First-principles data

| formula | case | functional | remark | result |
|---|---|---|---|---|
| β-Si3N4(0001) with 6.0 NH2 and 6.0 NH per nm² | reaction N-H* + SiMe2(NMe2)2 → N-SiMe2(NMe2)* + HNMe2 (first ligand exchange), 1.50 nm² cell | RPBE//r²SCAN+rVV10 | r2SCAN+rVV10 missed its lab check on barriers | activation barrier (from the adsorbed state) 2.28 eV; transition-state energy (relative to the separated reactants) 2.59 eV; reverse barrier (from the adsorbed products) 2.03 eV; overall barrier (largest rise from any state to a later one, desorption included) 2.75 eV |
| Si(001)-(2×1) with SB steps having rebonded edges and H passivation away from the reaction site | reaction PCl3(g) → PCl2* + Cl* (dissociative adsorption) at two neighbouring rebonded atoms at a step's foot (bare Si and bare Si), surface cell area 4.73 nm² | r²SCAN+rVV10 | this method missed its lab check on barriers; no saddle was found; the barrier from the intact adsorbed state is unknown | activation barrier (from the start of the path) 0.00 eV |